Computed values

formula & symmetry & functional & result \\
\hline
tetragonal ZnAgCaF6 & P4_2nm, #102 & r²SCAN & average electron effective mass 16.00 m0 \\
tetragonal SnPd5Y & P4/mmm, #123 & r²SCAN & spectral position of the reflectivity minimum 420 nm; reflectance at the dip 46 % \\